GaSiTe3 (space group P-31m) by r²SCAN and r²SCAN+rVV10 -> static dielectric constant ε<sub>0</sub> 22